Calculated properties

* cleavage of the Ge(OH)2–O bond in gas-phase GeO(OH)2: CCSD(T)//ωB97X-D3(BJ) (remark: not checked against measurements) bond strength (BDE, 0 K) 3.58 eV